First-principles data

Q: What does r2SCAN+rVV10 with HSE06 band edges give for a substitutional nickel impurity at the antimony site in Sb₄Se₃S₃ [Pmc2₁] (site multiplicity 2, Wyckoff letter b, coordinates 0.5, 0.42, 0.94)?
A: The unpaired electrons (charge +1) is 0.00, the unpaired electrons (charge -1) is 0.00, the unpaired electrons (charge -2) is 1 and the unpaired electrons (charge -3) is 0.00.

Task: estimate the r2SCAN+rVV10 with HSE06 band edges result for As on S's site in 1T-PtS2 [P-3m1].
Answer: unpaired electrons (charge 0) 1 and unpaired electrons (charge -1) 0.00

Q: What does r2SCAN with HSE06 band edges give for a substitutional aluminum impurity at the tin site in tin(IV) sulfite [P2₁/c] (remark: further charges may be stable)?
A: The unpaired electrons (charge 0) is 1 and the unpaired electrons (charge -1) is 0.00.

Q: What does r2SCAN with HSE06 band edges give for a magnesium monovacancy in Mg₂SnGeN₄ [Pmn2₁]?
A: The unpaired electrons (charge +4) is 0.00, the unpaired electrons (charge +3) is 1, the unpaired electrons (charge +2) is 0.00, the unpaired electrons (charge -1) is 1 and the unpaired electrons (charge -2) is 0.00.

Q: What does r2SCAN with HSE06 band edges give for an indium interstitial in yttrium indium oxide Y₃InO₆ [R-3]?
A: The unpaired electrons (charge +3) is 0.00, the unpaired electrons (charge +1) is 0.00, the unpaired electrons (charge -1) is 0.00, the unpaired electrons (charge -2) is 1 and the unpaired electrons (charge -3) is 0.00.

Task: estimate the r2SCAN with HSE06 band edges result for a substitutional scandium impurity at the barium site in cubic barium fluoride [Fm-3m] (remark: further charges may be stable).
Answer: unpaired electrons (charge +1) 0.00, unpaired electrons (charge 0) 1, unpaired electrons (charge -1) 0.00 and unpaired electrons (charge -2) 1

Task: estimate the r2SCAN with HSE06 band edges result for a platinum interstitial defect in zirconium oxide [P4₂/nmc] (remark: further charges may be stable).
Answer: unpaired electrons (charge +5) 1, unpaired electrons (charge +4) 0.00, unpaired electrons (charge +2) 0.00 and unpaired electrons (charge 0) 0.00

Q: What does r2SCAN with HSE06 band edges give for a substitutional fluorine impurity at the oxygen site in RbAlSiO₄ [Pna2₁] (Wyckoff site 4a, x = 0.01, y = 0.41, z = 0.52)?
A: The unpaired electrons (charge +1) is 0.00, the unpaired electrons (charge 0) is 1 and the unpaired electrons (charge -1) is 0.00.

Q: What does r2SCAN with HSE06 band edges give for Ba vacancy in Ba4Zr3O10 [I4/mmm] (site 4e at 0 0 0.3) (remark: further charges may be stable)?
A: The unpaired electrons (charge +2) is 0.00, the unpaired electrons (charge -1) is 1 and the unpaired electrons (charge -2) is 0.00.

Q: What does r2SCAN with HSE06 band edges give for a substitutional barium impurity at the germanium site in zinc-blende GeSi (remark: further charges may be stable)?
A: The unpaired electrons (charge 0) is 0.00, the unpaired electrons (charge -1) is 1 and the unpaired electrons (charge -2) is 0.00.

Q: What does r2SCAN with HSE06 band edges give for a substitutional potassium impurity at the barium site in BaSbO₂Cl [Cmcm] (remark: further charges may be stable)?
A: The unpaired electrons (charge 0) is 1 and the unpaired electrons (charge -1) is 0.00.

Task: estimate the r2SCAN with HSE06 band edges result for substitutional tellurium in cubic diamond (carbon).
Answer: unpaired electrons (charge +2) 0.00, unpaired electrons (charge +1) 1, unpaired electrons (charge 0) 0.00 and unpaired electrons (charge -1) 1

Q: What does r2SCAN with HSE06 band edges give for a substitutional gallium impurity at the germanium site in CuAlGeS₄ [I-4] (remark: further charges may be stable)?
A: The unpaired electrons (charge 0) is 1 and the unpaired electrons (charge -1) is 0.00.

Task: estimate the r2SCAN with HSE06 band edges result for a substitutional phosphorus impurity at the sulfur site in HP2-silicon disulfide (at (0.41, 0.14, 0.58) on a 4e lattice site).
Answer: unpaired electrons (charge +1) 0.00, unpaired electrons (charge 0) 1 and unpaired electrons (charge -1) 0.00

Q: What does r2SCAN+rVV10 with HSE06 band edges give for Co on Mo's site in 2H-MoTe2 [P63/mmc]?
A: The unpaired electrons (charge +1) is 0.00, the unpaired electrons (charge 0) is 1, the unpaired electrons (charge -1) is 2 and the unpaired electrons (charge -2) is 1.

Q: What does r2SCAN with HSE06 band edges give for a chlorine monovacancy in antiperovskite Na₃OCl?
A: The unpaired electrons (charge +1) is 0.00, the unpaired electrons (charge 0) is 1 and the unpaired electrons (charge -1) is 0.00.

Q: What does r2SCAN+rVV10 with HSE06 band edges give for a fluorine interstitial in BaTe₂F₁₀ [C2/c]?
A: The unpaired electrons (charge +1) is 0.00, the unpaired electrons (charge 0) is 1 and the unpaired electrons (charge -1) is 0.00.

Task: estimate the r2SCAN with HSE06 band edges result for a gallium antisite on the copper site in copper beryllium gallium selenide CuBeGaSe₃ [Cm] (remark: further charges may be stable).
Answer: unpaired electrons (charge +2) 0.00, unpaired electrons (charge +1) 1 and unpaired electrons (charge 0) 0.00

Q: What does r2SCAN with HSE06 band edges give for a substitutional lanthanum impurity at the aluminum site in Al₇BN₈ [Cm] (site multiplicity 4, Wyckoff letter b, coordinates 0.34, 0.24, 0.17) (remark: further charges may be stable)?
A: The unpaired electrons (charge +2) is 0.00, the unpaired electrons (charge +1) is 1, the unpaired electrons (charge 0) is 0.00, the unpaired electrons (charge -1) is 1 and the unpaired electrons (charge -2) is 0.00.

Q: What does r2SCAN+rVV10 with HSE06 band edges give for Se on Mo's site in 2H-MoSe2 [P63/mmc] (remark: further charges may be stable; The perfect crystal gains by a distortion that a defect or a carrier set off in another calculation, so it is probably unstable at 0 K, and these numbers are for the undistorted form)?
A: The unpaired electrons (charge 0) is 0.00, the unpaired electrons (charge -1) is 1 and the unpaired electrons (charge -2) is 0.00.

Task: estimate the r2SCAN with HSE06 band edges result for La on Sr's site in alpha-SrSiO3 [C2/c] (site 8f at 0.09 0.24 0.5) (remark: further charges may be stable).
Answer: unpaired electrons (charge +1) 0.00 and unpaired electrons (charge 0) 1

Task: estimate the r2SCAN+rVV10 with HSE06 band edges result for a selenium antisite on the zinc site in magnesium zinc selenide MgZnSe₂ [Pmn2₁].
Answer: unpaired electrons (charge +2) 0.00, unpaired electrons (charge +1) 1, unpaired electrons (charge 0) 0.00, unpaired electrons (charge -1) 1 and unpaired electrons (charge -2) 0.00

Q: What does r2SCAN with HSE06 band edges give for a substitutional lithium impurity at the beryllium site in cadmium beryllium sulfide CdBeS₂ [Pna2₁]?
A: The unpaired electrons (charge +1) is 0.00, the unpaired electrons (charge 0) is 1 and the unpaired electrons (charge -1) is 0.00.

Task: estimate the r2SCAN with HSE06 band edges result for a substitutional fluorine impurity at the oxygen site in wolframite-type gallium tantalate [P2/c] (4g (0.23, 0.11, 0.92)).
Answer: unpaired electrons (charge +1) 0.00, unpaired electrons (charge 0) 1 and unpaired electrons (charge -1) 0.00